DFT results

GaP/AlP interface, pseudomorphic on GaAs0.8125P0.1875(001) / HSE06 with spin–orbit coupling / electron barrier from GaP into AlP -0.372 eV / hole barrier from GaP into AlP 0.617 eV / calculated Eg(GaP) 1.72 eV / calculated Eg(AlP) 1.96 eV [experiment: the interface of AlP with GaP (zincblende): valence band offset = 0.55 eV (GaP's edge is the higher)]